{"formula": "CuInF4", "sg": "C2/m", "xc": "PBEsol", "maximum first-shell bond length around indium [angstrom]": 2.149}
{"formula": "monoclinic Al1 Ga1 In2 O6", "sg": "Cm", "case": "+2% biaxial strain in the (001) plane", "xc": "PBEsol", "maximum first-shell bond length around indium [angstrom]": 2.277, "perpendicular strain ε⊥ along the (001) normal [%]": -1.697}